Computed values

When neutral interstitial Ti (Ti_{i}) in 1T-S2Ti [P-3m1] (under +1.5% of biaxial strain in the (0001) plane, 27-atom cell) is calculated with vdW-DF-cx (remark: doubtful), the DOS within ~0.4 eV of EF is 0.452 states/eV per atom.
We ran LAK on a neutral Ru vacancy (site 1 of 2) in TiRu2IrO8 [Cmm2] (24-atom cell) and found that its DOS within ~0.4 eV of EF is 0.568 states/eV per atom.
When NbVN2 [P3m1] is calculated with vdW-DF-cx, the DOS within ~0.4 eV of EF is 0.583 states/eV per atom.
When neutral Ni on the B site (Ni_{B}) (site 3 of 4) in monoclinic B4CoFeNi2 [Pm] (32-atom cell) is calculated with DFT-LDA (remark: doubtful: the average over energy may be far from the value at the Fermi level itself, and can even change the other way), the DOS within ~0.4 eV of EF is 0.480 states/eV per atom.
When Li substituting for Ag (site 4 of 4) in Ag9In2Sn [P2/m] (1 in 18) is calculated with DFT (PBEsol), the DOS within ~0.4 eV of EF is 0.287 states/eV per atom.
We ran PBE+D3(BJ) on monoclinic NbS3SeW [C2/m] (remark: doubtful) and found that its DOS within ~0.4 eV of EF is 0.464 states/eV per atom.
When a neutral Pt interstitial in TaPtSe4 [P-3m1] (24-atom cell) is calculated with rev-vdW-DF2, the DOS within ~0.4 eV of EF is 0.414 states/eV per atom.
When CSnTi2 MAX phase is calculated with DFT (PBE), the DOS within ~0.4 eV of EF is 0.474 states/eV per atom.